Calculated properties

compound; symmetry; theory; formation energy [eV per atom]
Co2(TeO3)F2; Pnma, no. 62; r²SCAN+U; -1.7
LaAsP4; P2_1/m, no. 11; r²SCAN+D4; -0.7
Y3Ru2Cd; P4/mmm, no. 123; r²SCAN; -0.4
Rb4CuSi2O7; P-1, no. 2; r²SCAN+U; -2.3
ScPdSn; P-62c, no. 190; r²SCAN; -0.9
chalcopyrite CuBSe2; I-42d, no. 122; r²SCAN; -0.2
GdY3V4O16; C222; r²SCAN+U; -3.2
LaRuSi3; I4mm, no. 107; r²SCAN; -0.7